formula  symmetry  case  theory  remark  result
Zn2TeS  I-42d  temperature: 300  Boltzmann equation in r2SCAN  -  direction-averaged lattice contribution to the thermal conductivity at 300 K from Boltzmann transport theory at the r2SCAN level 14.28 W/m-K; lattice thermal conductivity along the least conductive direction at 300 K (BTE, r2SCAN) 14.18 W/m-K; ratio of maximum to minimum directional lattice thermal conductivity at 300 K from the Boltzmann transport equation with the r2SCAN functional 1.02; average relative linewidth ⟨Γ/ω⟩ at 300 K from the r2SCAN phonon Boltzmann equation 1.53 %; off-diagonal fraction κOD/κL at 300 K (BTE, r2SCAN) 0.96 %
(210) cubic ordered CdTe₀.₂₅S₀.₇₅ surface  P4̄3m, cubic  -  r2SCAN+rVV10  perhaps lowered by a distortion  γ_surf 0.65 J m⁻²
tetragonal Ti₂SiAsTe₂  P4̄m2, tetragonal  -  r2SCAN+rVV10, with independent particles  -  film extinction coefficient at 193 nm 2.07; Re(ñ) of the film at 193 nm 1.57; thickness giving an optical density (OD) of 3 at a wavelength of 193 nm 52 nm
rhombohedral KNa₂GdBr₆  R3, rhombohedral  -  r2SCAN+rVV10  -  highest longitudinal piezoelectric charge constant 11.5 pC/N; highest longitudinal piezoelectric stress constant 0.15 C/m²; maximum effective transverse piezoelectric coefficient e31,f 0.12 C/m²; hydrostatic piezoelectric charge coefficient 3.3 pC/N; minimum principal piezoelectric strain coefficient for a field along the polar axis -4.1 pC/N; largest shear piezoelectric strain constant 12.8 pC/N
monoclinic Y₂MoO₆  P2/c, monoclinic  -  a fit to the RPA's screening (on r2SCAN's bands)  -  screening parameter 1.43 Å⁻¹
hexagonal CaY₃  P6̄m2, hexagonal  -  r2SCAN+rVV10  -  shear modulus of elasticity 21 GPa; elastic modulus (E) 52 GPa
Ca4Al6O12Te  I-43m  -  Boltzmann equation in r2SCAN  -  average relative linewidth ⟨Γ/ω⟩ at 300 K from the r2SCAN phonon Boltzmann equation 2.89 %
CdAl4As4S  R3m  -  r²SCAN  -  V/N 23.2 Å3/atom